Computed values

Mg3Ir2PtIn3 in P-62m, #189, (10-10) slab, 13.2 Å thick
functional: TM
density of states within about 0.2 eV of the Fermi level: 0.416 states/eV per atom